r2SCAN+rVV10 gives a single Zn adatom on bare α-Al2O3(0001) (remark: this method missed its lab check on metal adatoms) an atomic adsorption energy with respect to the isolated atom (negative means binding) of -0.383 eV.